{"formula": "rhombohedral gallium aluminum indium nitride Ga4AlInN6", "sg": "No. 146", "xc": "DFT-PBEsol", "elastic constant C13 [GPa]": 94.31, "elastic constant C33 [GPa]": 345.3, "elastic constant C44 [GPa]": 83.45, "Poisson's ratio (Hill average)": 0.271, "Vickers hardness (empirical estimate) [GPa]": 14.65, "longitudinal speed of sound in a polycrystal [km/s]": 7.229}
{"formula": "infinite-layer SrCuO2", "xc": "DFT-r2SCAN", "elastic constant C13 [GPa]": 48.33, "elastic constant C33 [GPa]": 180.5, "elastic constant C44 [GPa]": 55.31, "Poisson's ratio (Hill average)": 0.253, "longitudinal speed of sound in a polycrystal [km/s]": 6.211, "transverse speed of sound in a polycrystal [km/s]": 3.574}
{"formula": "trigonal magnesium beryllium cadmium selenide Mg2BeCd3Se6", "sg": "No. 156", "xc": "DFT-r2SCAN", "elastic constant C13 [GPa]": 38.30, "elastic constant C33 [GPa]": 99.53, "elastic constant C44 [GPa]": 14.31, "Poisson's ratio (Hill average)": 0.367, "longitudinal speed of sound in a polycrystal [km/s]": 4.013, "transverse speed of sound in a polycrystal [km/s]": 1.837}
{"formula": "rhombohedral SrGeF", "sg": "No. 166", "xc": "DFT-PBEsol", "elastic constant C13 [GPa]": 33.93, "elastic constant C33 [GPa]": 95.46, "elastic constant C44 [GPa]": 40.39, "Poisson's ratio (Hill average)": 0.247, "longitudinal speed of sound in a polycrystal [km/s]": 4.723, "transverse speed of sound in a polycrystal [km/s]": 2.738}
{"formula": "Ce3ZnN", "sg": "P4/mmm", "case": "on the lattice of La3ZnN", "xc": "DFT-PBEsol", "elastic constant C13 [GPa]": 24.75, "elastic constant C33 [GPa]": 38.61, "elastic constant C44 [GPa]": 39.01, "largest spin moment on one atom [μB]": 0.257, "Poisson's ratio (Hill average)": 0.194, "longitudinal speed of sound in a polycrystal [km/s]": 3.051}
{"formula": "rhombohedral beryllium magnesium telluride BeMg6Te7", "sg": "No. 146", "xc": "DFT-PBEsol", "elastic constant C13 [GPa]": 26.75, "elastic constant C33 [GPa]": 65.06, "elastic constant C44 [GPa]": 12.03, "Poisson's ratio (Hill average)": 0.343, "longitudinal speed of sound in a polycrystal [km/s]": 3.815, "transverse speed of sound in a polycrystal [km/s]": 1.865}
{"formula": "hexagonal rubidium ytterbium selenide RbYbSe2", "sg": "No. 194", "xc": "DFT-PBEsol", "elastic constant C13 [GPa]": 23.17, "elastic constant C33 [GPa]": 75.00, "elastic constant C44 [GPa]": 25.11, "Poisson's ratio (Hill average)": 0.244, "longitudinal speed of sound in a polycrystal [km/s]": 3.509, "transverse speed of sound in a polycrystal [km/s]": 2.041}
{"formula": "trigonal magnesium cadmium zinc sulfide Mg2CdZnS4", "sg": "No. 156", "xc": "DFT-PBEsol", "elastic constant C13 [GPa]": 44.30, "elastic constant C33 [GPa]": 105.5, "elastic constant C44 [GPa]": 16.99, "Poisson's ratio (Hill average)": 0.355, "longitudinal speed of sound in a polycrystal [km/s]": 5.212, "transverse speed of sound in a polycrystal [km/s]": 2.472}